Simulation summary

- PbLu2Se4 (space group #62): r2SCAN+rVV10 V/N 26.3 Å³/atom
- GaSe, doped with 10^18.5 cm⁻³ Cd, grown at 575 °C with anion share 0.7: our DFT code (r2SCAN) log10 of the hole concentration in cm⁻³ 17.85, acceptor ionisation energy 0.124 eV, common logarithm of the compensating charge per cubic centimetre 16.52, dopant chemical potential relative to saturation 0.416 eV
- SnGeSeS(100) (space group #11): r2SCAN+rVV10 ionization potential (IP) 4.95 eV
- Na2SnCl6 (space group #148): r2SCAN+rVV10 V/N 25.3 Å³/atom
- TmPdIn (space group P-62m): r2SCAN meta-GGA (remark: 4f moments left out) magnetic moment 0.00 μB/atom
- Tb2Ni3Be3 (space group #38): DFT (PBEsol) ρ 7.69 g/cm³, Fermi-level density of states 0.61 per eV per atom
- ThNi2B2C(112) (space group #139), without spin polarization: r2SCAN meta-GGA E_vac − EF 3.62 eV
- GeAs (space group I4mm), (110) surface: r2SCAN meta-GGA E_vac − EF 4.47 eV
- Sc2CBr2 (space group #164): HSE06 hybrid DFT theoretical minimum direct energy gap 2.02 eV
- Sc2MnRh5B2 (space group #127): r2SCAN, with faces that a learned potential relaxed and DFT didn't formation energy of a 5 nm nanoparticle from MLIP-relaxed slabs (no DFT relaxation) -0.596 eV atom⁻¹
- RhPd2AuBe2 (space group #123): DFT (PBEsol) ρ 11.88 g/cm³, Fermi-level density of states 0.46 per eV per atom
- PrPdCu4 (space group #216), H_{i}: BEEF-vdW (remark: 4f moments left out) H binding energy (one added atom) -0.10 eV, relaxation volume of one H interstitial 3.6 Å^3, net cell magnetic moment change ΔM for one added H atom 0.00 μ_B
- LaThRu4 (space group #164): DFT (PBE) formation energy from the elements -0.21 eV atom⁻¹
- Am2O2(CN2) (space group #164): r2SCAN meta-GGA elongation of the equilibrium crystal habit 1.45, flatness of the Wulff polyhedron 1, percentage area of the main crystallographic form in the equilibrium habit 93 %, weighted surface energy of the Wulff shape 0.66 J m⁻², energy of formation of a 5 nm nanocrystal -1.851 eV atom⁻¹, sphericity of the Wulff shape 0.81
- NbReO6 (space group #75): HSE06 hybrid DFT theoretical minimum direct energy gap 2.11 eV
- PbFeO3 (space group #146): r2SCAN+U V/N 12.3 Å³/atom
- Na2CdBr2F2 (space group #139): rev-vdW-DF2 formation energy from the elements -1.85 eV atom⁻¹
- TlCl (space group #221): r2SCAN+rVV10 formation energy from the elements -1.21 eV atom⁻¹; vs expt.: formation enthalpy = -49.37 kcal/mol (298 K)
- WO3 (space group #129), without spin polarization: r2SCAN meta-GGA ρ 6.90 g/cm³, cohesive energy (E_coh) 6.43 eV atom⁻¹; vs expt.: WO3 (P21/c): density = 7.16 g/cm³ (crystalline, approximate), cohesive energy = 2439.8 kJ/mol (enthalpy of atomisation at 298.15 K)
- SnS, doped with 10^19.48 cm⁻³ Na, grown at 300 °C with anion share 1: VASP (PBEsol) log10 of the hole concentration in cm⁻³ 19.49, acceptor ionisation energy 0.00140 eV, base-10 logarithm of the equilibrium solubility in cm⁻³ 20.09, dopant chemical potential relative to saturation -0.175 eV
- NaLaTiO4 (space group #129): r2SCAN+rVV10 formation energy from the elements -3.29 eV atom⁻¹
- Al4CO4 (space group #36), N_{O}: the study of a defect (r2SCAN, against HSE06's band edges) defect formation energy E_f (EF at midgap, most favorable chemical potentials) 2.30 eV
- InGaS3 (space group P-3m1), (0001) surface: r2SCAN+rVV10 semilocal IP 5.47 eV, χ (semilocal DFT) 4.31 eV
- BiGa2Al(BO3)4 (space group C2): r2SCAN meta-GGA ρ 5.29 g/cm³, E_compound − E_competing phases 5 meV/atom, cohesive energy (E_coh) 5.90 eV atom⁻¹